First-principles data

| compound | symmetry | case | method | remark | surface energy [J m-2] |
|---|---|---|---|---|---|
| TaNbMo₂ (010) surface | Cmm2, #35 | 4.6 Å thick film | r2SCAN+SOC | doubtful: it includes the strain energy of another functional's geometry | 2.71 |
| HfPtGe (001) surface | Pnma, #62 | 15.3 Å thick film | DFT (LDA) | doubtful: it includes the strain energy of another functional's geometry | 2.46 |
| RhPtGe₂ (010) surface | Pmn2₁, #31 | 16.6 Å thick film | DFT-HSE06 | doubtful: it includes the strain energy of another functional's geometry | 2.15 |
| Cd₂HgSSe₂ (112̄0) surface | P3m1, #156 | 4.3 Å thick film | r2SCAN+SOC | doubtful: it includes the strain energy of another functional's geometry | 0.27 |
| Ca3Y | P4/nmm | (100) surface, 9.4 Å film | DFT-r2SCAN | - | 0.67 |
| NiAsO4 | I41md | (110) surface, 13.2 Å film | MACE-MPA-0 (machine-learned potential) | - | 0.73 |
| Li₂CaAg₂P₂ (101̄1) surface | R3̄m, #166 | 10.9 Å thick film | DFT-HSE06 | doubtful: it includes the strain energy of another functional's geometry | 0.92 |
| Mg2PdAl | P63/mmc | (0001) surface, 12.9 Å film | DFT-r2SCAN | - | 0.84 |
| HfTiSi (001) surface | P4/nmm, #129 | 14.5 Å thick film | PET-OMat-S (machine-learned potential) | - | 1.65 |
| SrCaAg (110) surface | C2/m, #12 | 12.1 Å thick film | DFT-PBEsol | - | 0.64 |
| Y₂NiZnO₆ (112̄0) surface | R3̄, #148 | 5.4 Å thick film | vdW-DF2 | doubtful: it includes the strain energy of another functional's geometry | 0.93 |
| La3In2Ge | P-3m1 | (10-10) surface, 9.3 Å film | DFT-r2SCAN | - | 0.88 |